DFT results

1. Li4TeSeO8 (Amm2), +1.5% biaxial strain in the (001) plane: DFT-PBEsol average electron effective mass 0.70 mₑ
2. InAlO3 (Cm), -2.25% uniaxial strain along [001]: PW91 average electron effective mass 0.25 mₑ
3. MgO, -2.4% biaxial strain in (001), no Poisson relaxation: DFT-PBE average electron effective mass 0.36 mₑ
4. AlInP2 (#115): PBEsol+D3(BJ) average electron effective mass 0.15 mₑ
5. rutile (TiO2): DFT (LDA) (remark: doubtful) average electron effective mass 0.80 mₑ; vs observed: TiO2 (anatase, I41/amd): electron mass = 1 m_e (approximate)
6. MoWTe4 (#187), +1.5% biaxial strain in (0001), no Poisson relaxation: optB88-vdW average electron effective mass 0.81 mₑ
7. ZnSiO3 (#12), uniaxial strain ε = +2% along [010]: DFT-PBE average electron effective mass 0.31 mₑ
8. ZrS2 (Pca21), +1.5% uniaxial strain along [100]: DFT-PBEsol average electron effective mass 0.79 mₑ